DFT results

Re substituting for W in an isolated 2H-WSe$_2$ monolayer biaxially compressed by 2% / r2SCAN+rVV10 / equilibrium charge state at midgap: 1 e